Calculated properties

With mBJ, we obtain for MgCuAgTiS4 [I-4] (remark: doubtful) a hole effective mass (harmonic mean over directions) of 1.855 m_e.
With PBEsol, we obtain for MgHgSi2P4 [I-4] (remark: doubtful) a hole effective mass (harmonic mean over directions) of 0.367 m_e.
With OFR2, we obtain for Ga2InTe3 [C2/m, no. 12] a hole effective mass (harmonic mean over directions) of 0.419 m_e.
Calculations on BaSrLaFeO6 [F-43m] with HLE16 (remark: not the ground state; doubtful) yield a hole effective mass (harmonic mean over directions) of 2.237 m_e.
Calculations on ordered In0.4Al0.6P [C2, no. 5] with r2SCAN yield a hole effective mass (harmonic mean over directions) of 0.312 m_e, a Voigt–Reuss–Hill shear modulus of 44.12 GPa, a Young's modulus (Voigt–Reuss–Hill average) of 112.1 GPa, a ν_VRH of 0.270 and a hardness (Vickers, empirical estimate) of 6.663 GPa.
With PBEsol, we obtain for B6Sb [R-3m, no. 166] a hole effective mass (harmonic mean over directions) of 0.518 m_e.
With PBEsol, we obtain for Bi2Sr2O4BrCl [Pm, no. 6] a hole effective mass (harmonic mean over directions) of 1.428 m_e.
With r2SCAN+D3(BJ)-ATM, we obtain for W4MoS6Te4 [Cm] a hole effective mass (harmonic mean over directions) of 1.046 m_e.
Calculations on Nb4Li4SO7 [Cm, no. 8] with r2SCAN yield a hole effective mass (harmonic mean over directions) of 0.726 m_e and an enthalpy of mixing ΔH_mix from the P63/mmc end members LiNbO2 and LiNbS2 of 73.19 meV atom⁻¹.
Calculations on a nanosheet of ZrF4 [Ccce, no. 68] (2L) with r2SCAN+D3(BJ) yield a hole effective mass (harmonic mean over directions) of 2.147 m_e.
Calculations on TlO3Br [R3m] with BEEF-vdW yield a hole effective mass (harmonic mean over directions) of 5.568 m_e.
Calculations on U2S3OCl4 [R3m, no. 160] with MS2 (remark: doubtful) yield a hole effective mass (harmonic mean over directions) of 4.255 m_e.
Calculations on Bi4SnSiO10 [Cm] with AM05 yield a hole effective mass (harmonic mean over directions) of 1.389 m_e.
With rVV10, we obtain for a nanosheet of H2P2ZrO6 [P-3, no. 147] (2L) a hole effective mass (harmonic mean over directions) of 3.899 m_e.
Calculations on PdAg2F4 [P2_1/c, no. 14] with PBEsol (remark: doubtful) yield a hole effective mass (harmonic mean over directions) of 1.753 m_e.
Calculations on GaAgSO [I2_12_12_1, no. 24] with r2SCAN yield a hole effective mass (harmonic mean over directions) of 0.614 m_e and an enthalpy of mixing ΔH_mix from the I-42d end members AgGaS2 and AgGaO2 of 16.43 meV atom⁻¹.
With r2SCAN+rVV10, we obtain for NiYF5 [C2/c, no. 15] (remark: not the ground state; doubtful) a hole effective mass (harmonic mean over directions) of 7.886 m_e.
Calculations on InAl5PAs5 [R3, no. 146] with r2SCAN yield a hole effective mass (harmonic mean over directions) of 0.314 m_e and an enthalpy of mixing ΔH_mix from the R3 end members In6PAs5 and Al6PAs5 of 6.048 meV atom⁻¹.
Calculations on SnCsSb [P6_3mc, no. 186] with WC yield a hole effective mass (harmonic mean over directions) of 0.200 m_e.
With BEEF-vdW, we obtain for Zn3Cd2S2Se3 [Imm2, no. 44] a hole effective mass (harmonic mean over directions) of 0.294 m_e.
Calculations on Sr3AsSb [Pmmn, no. 59] with r2SCAN yield a hole effective mass (harmonic mean over directions) of 0.927 m_e, a Voigt–Reuss–Hill shear modulus of 21.18 GPa, a Young's modulus (Voigt–Reuss–Hill average) of 52.86 GPa, a ν_VRH of 0.248, a longitudinal acoustic velocity (polycrystalline average) of 3.849 km s⁻¹ and an aggregate shear-wave velocity VS of 2.228 km s⁻¹.
With rev-vdW-DF2, we obtain for TaO2I [Cmcm, no. 63] a hole effective mass (harmonic mean over directions) of 0.754 m_e.
With WC, we obtain for La2CoAlO6 [R-3] a hole effective mass (harmonic mean over directions) of 3.185 m_e.
With LDA, we obtain for TlScGeBr6 [P312, no. 149] (remark: doubtful) a hole effective mass (harmonic mean over directions) of 5.852 m_e.